DFT results

| formula | case | functional | remark | quadrupole coupling C_Q of ¹⁷O [MHz] |
|---|---|---|---|---|
| amorphous phase of InGaZnO<sub>4</sub> (270 K/ps quench) | O atom (bonded to 1 In, 1 Ga and 2 Zn; 2.91 Å from the defect) at an O vacancy (charge 0; the missing O was bonded to 1 In, 1 Ga and 2 Zn; nearest metals Ga at 1.5 Å, Zn at 1.8 Å, In at 2.3 Å, Zn at 2.6 Å and Ga at 3.4 Å) | LAK on r2SCAN geometries | such values missed their lab check; a learned potential made the glass; the structure isn't a minimum in HSE06; includes a lasting rearrangement of the glass; the sign means little, as η is near 1 | 2.19 |